{"formula": "ε-Ti2N", "case": "neutral titanium vacancy, calculated in a cell of 24 atoms", "xc": "DFT-PBEsol", "density of states within about 0.4 eV of the Fermi energy [states/eV per atom]": 0.618}
{"formula": "Li2FeCoO4", "sg": "R-3m, #166", "case": "cadmium-on-lithium substitution, sublattice concentration 1/8", "xc": "DFT-PBEsol", "unit-cell edge length a [Å]": 2.836, "unit-cell parameter c [Å]": 28.62, "average of the 6 shortest interatomic distances from the doping site [Å]": 2.210, "relative change in volume per atom [%]": 4.984}
{"formula": "Nb5Te4", "sg": "I4/m, #87", "xc": "DFT-PBEsol", "density of states within about 0.4 eV of the Fermi energy [states/eV per atom]": 0.617}
{"formula": "HfTeS2", "sg": "P21/m, #11", "xc": "r2SCAN+D3(BJ)", "density of states within about 0.4 eV of the Fermi energy [states/eV per atom]": 0.060}
{"formula": "CoB (010) surface", "sg": "Pnma, #62", "case": "9.1 Å slab", "xc": "MACE-MPA-0 (machine-learned potential)", "surface energy γ [J/m^2]": 2.61}
{"formula": "GeSi4", "sg": "Cm", "case": "As substituting for Ge (site 2 of 2), 1 in 6", "xc": "PET-OMat-S (machine-learned potential)", "substitution energy E_sub [eV]": 0.29}
{"formula": "Cu2Al5", "sg": "P-1, #2", "xc": "EAM (force field)", "remark": "doubtful", "atomic volume [Å³/atom]": 13.8}
{"formula": "Pb4SnSeTe4", "sg": "Imm2, #44", "xc": "PET-MAD-S 1.6 (machine-learned potential)", "ΔE_f [eV per atom]": -0.50}
{"formula": "HfMoS4", "sg": "Pm, #6", "case": "sheet, 1L", "xc": "DFT (LDA)", "density of states within about 0.2 eV of the Fermi energy [states/eV per atom]": 0.519}
{"formula": "ordered Zr0.5Ti0.5Ga0.25Al0.75", "sg": "P2/m, #10", "xc": "AM05", "remark": "doubtful: it includes the strain energy of another functional's geometry", "ΔE_f [eV per atom]": -0.42}
{"formula": "NbWS4", "sg": "P-6m2, #187", "case": "neutral niobium antisite on the tungsten site, calculated in a cell of 24 atoms", "xc": "GFN1-xTB (tight binding)", "density of states within about 0.4 eV of the Fermi energy [states/eV per atom]": 0.692}
{"formula": "LuNbO4", "sg": "P2/c", "case": "(001) surface, 10.5 Å film", "xc": "DFT-PBE", "surface energy γ [J/m^2]": 0.89}